When an unsupported (001) nanosheet comprising 6 cationic layers of orthorhombic Pca21-HfO2 (polar axis c, 1×2 cell, with 1 × (O²⁻ added on the positive face and O²⁻ taken off on the negative face) per 52 Å² cell) is calculated with r2SCAN+rVV10 (remark: not checked against measurements; rough, as the bare film leaves this phase), the ΔE per added surface charge pair vs. the bare slab (ΔE < 0 is favorable) is 2.929 eV.
When a free-standing (001) film of 6 cation layers cut from polar orthorhombic (Pca21) ZrO2 (polar axis c, 1×2 cell, with 2 × (OH⁻ added on the positive face and H⁺ added on the negative face) per 53 Å² cell) is calculated with PBEsol on r2SCAN+rVV10 geometries (remark: not checked against measurements; rough, as the bare film leaves this phase), the E_ads per charge pair put on the faces of the bare film by taking up H2O (negative if favourable) is -1.609 eV.
When an unsupported (001) nanosheet comprising 6 cationic layers of orthorhombic Pca21-Hf0.5Zr0.5O2 (polar axis c, Hf and Zr in alternate planes, with 1 NH3 taken up on each face per 26 Å² cell, faces named by its polarization as cut) is calculated with LDA on r2SCAN+rVV10 geometries (remark: not checked against measurements; the film left that phase as it relaxed, and what it became depends on the search; rough, as the bare film leaves this phase), the integral adsorption energy per NH3, starting from the uncovered film (negative for exothermic uptake) is -1.961 eV.
We ran r2SCAN+rVV10 on a free-standing TiO2(101) thin film (rutile, P42/mnm, 6 cation layers) (2×1 cell, with 1 NH3 taken up on each face per 50 Å² cell) and found that its integral adsorption energy per NH3, starting from the uncovered film (negative for exothermic uptake) is -1.522 eV.